DFT results

compound; space group; system; method; remark; calculated widest DOS gap near the Fermi level EF [eV]; calculated HOMO-LUMO gap [eV]
Li₅AgCl₆; P3̄m1; Se substitutional on Cl (site 2 of 3), on 1 of 24 sublattice sites; DFT-PBE; -; 2.753; 0.000
ordered MoS₀.₅Se₁.₅; P6̄m2; -; GFN1-xTB (tight binding); doubtful: it relaxed to a cell whose proportions differ from the given one's by over 8%; 0.371; 0.371
TiSiC₂; R3m; In substitutional on Si, on 1 of 7 sublattice sites; DFT-r2SCAN; -; 1.430; 0.000
ordered In₀.₂₅Ga₀.₂₅Al₀.₅P; R3m; Pb substitutional on Al (site 1 of 2), on 1 of 8 sublattice sites; DFT (LDA); -; 0.221; 0.000